DFT results

At the DD-PBE0 on HSE06 geometries level, the Zr_Al–N_i pair in wurtzite AlN [No. 186] (charge +1, spin 1/2, about C1 symmetry, nucleus: N with 1 N at 1.34 Å, 2 Al at 1.87 to 1.91 Å and 1 Zr at 2.16 Å, part of the defect, 1.34 Å from the atom with the most spin) shows an isotropic ¹⁴N hyperfine coupling a of 5.80 MHz, an axial ¹⁴N hyperfine coupling b (A∥ = a + 2b) of 15.2 MHz and a net spin on the atom (in its Voronoi cell) of 0.257 electrons.